DFT results

## hexagonal WVSe₂Te₂ (No. 187)
vdW-DF-cx results
DOS within ~0.2 eV of EF: 0.337 states/eV per atom
spin polarisation of the electronic states near the Fermi level: -0.60 %
largest on-site spin moment: 0.826 μB

## tetragonal BaAg₂Sn₂ intermetallic (No. 139), under biaxial strain of -1.5% in the (100) plane
r²SCAN results
DOS within ~0.2 eV of EF: 0.356 states/eV per atom
elastic strain energy: 4.486 meV per atom
⟨σ∥⟩ (tension positive): -1.801 GPa

## rhombohedral Sr₂Al₃Sn intermetallic (No. 166)
LDA results
DOS within ~0.2 eV of EF: 0.457 states/eV per atom

## tetragonal lanthanum gallium antimonide (LaGa₂Sb) (No. 123)
MS-B86bl results
DOS within ~0.2 eV of EF: 0.407 states/eV per atom

## trigonal CaNi₂PdZn₂ intermetallic (No. 164)
r²SCAN results
DOS within ~0.2 eV of EF: 0.406 states/eV per atom

## monoclinic strontium tin gallium silicide (Sr₂SnGaSi) (No. 6)
r2SCAN+SOC results
DOS within ~0.2 eV of EF: 0.390 states/eV per atom

## Zr3AgZn2 (P4mm)
r2SCAN+D3(BJ)-ATM+SOC results
DOS within ~0.2 eV of EF: 0.565 states/eV per atom

## cubic HfPtCuIn intermetallic (No. 216)
WC results
DOS within ~0.2 eV of EF: 0.372 states/eV per atom
average band velocity magnitude at EF: 4.695 10⁵ m/s

## orthorhombic NiPtGeSi (No. 25), at 2.5 GPa
PBEsol results
DOS within ~0.2 eV of EF: 0.243 states/eV per atom
average band velocity magnitude at EF: 6.287 10⁵ m/s

## monoclinic Co₂Fe intermetallic (No. 15), +2.4% [010] uniaxial strain
PBEsol results
DOS within ~0.2 eV of EF: 1.089 states/eV per atom
spin polarisation of the electronic states near the Fermi level: -48.19 %
largest on-site spin moment: 2.542 μB
elastic strain energy: 2.978 meV per atom
axial stress under uniaxial loading (tensile positive): 3.879 GPa

## orthorhombic Au₄Al intermetallic (No. 65)
PBEsol results
DOS within ~0.2 eV of EF: 0.294 states/eV per atom
isotropically averaged Drude plasma energy: 7.412 eV
orientationally averaged ρλ figure of merit: 10.39 10⁻¹⁶ Ω m²

## orthorhombic tungsten titanium carbide (W₃TiC₄) (No. 35)
revTPSS results
DOS within ~0.2 eV of EF: 0.616 states/eV per atom

## rhombohedral tantalum niobium boride (TaNb₂B₆) (No. 166)
SCAN+rVV10 results
DOS within ~0.2 eV of EF: 0.332 states/eV per atom

## trigonal PdAu₂AgIn intermetallic (No. 156), in the unit cell of CoAu₂AgIn
TM results
DOS within ~0.2 eV of EF: 0.337 states/eV per atom

## tetragonal TaAu₃ intermetallic (No. 123)
r2SCAN+rVV10 results
DOS within ~0.2 eV of EF: 0.507 states/eV per atom
average band velocity magnitude at EF: 6.877 10⁵ m/s

## ZnZr2N (R-3m)
HISS results
DOS within ~0.2 eV of EF: 0.316 states/eV per atom
average band velocity magnitude at EF: 5.715 10⁵ m/s

## tetragonal LuScZnIn intermetallic (No. 139)
PBEsol results
DOS within ~0.2 eV of EF: 0.710 states/eV per atom

## trigonal VNb₂ intermetallic (No. 164)
optB88-vdW results
DOS within ~0.2 eV of EF: 1.676 states/eV per atom

## hexagonal zinc carbide (Zn₂C) (No. 194)
TM results
DOS within ~0.2 eV of EF: 0.359 states/eV per atom

## tetragonal silver gold germanide (Ag₄Au₄Ge) (No. 139)
HSE06 results
remark: doubtful
DOS within ~0.2 eV of EF: 0.215 states/eV per atom

## trigonal barium lanthanum palladium phosphide (BaLaPd₂P₂) (No. 164), at 3 GPa
HSEsol+SOC results
DOS within ~0.2 eV of EF: 0.206 states/eV per atom

## tetragonal lanthanum nickel carbide (La₂NiC₂) (No. 139)
HSE06 results
DOS within ~0.2 eV of EF: 0.651 states/eV per atom
polycrystalline shear modulus in the Voigt-Reuss-Hill approximation: 37.03 GPa
VRH Young's modulus: 98.56 GPa
elastic modulus C11: 161.1 GPa
elastic modulus C12: 77.71 GPa
elastic modulus C13: 50.04 GPa

## tetragonal Ti₃Ir₂Pt intermetallic (No. 123), (001)-plane biaxial strain: +2.4%, cell clamped out of plane
HSE06 results
DOS within ~0.2 eV of EF: 0.760 states/eV per atom
elastic strain energy: 27.59 meV per atom
⟨σ∥⟩ (tension positive): 11.36 GPa

## Hf2ZnN (P63/mmc), at 3 GPa
r²SCAN results
DOS within ~0.2 eV of EF: 0.371 states/eV per atom